orthorhombic Al4Ni3Pt [Cmmm]; PBEsol; bulk modulus: 180 GPa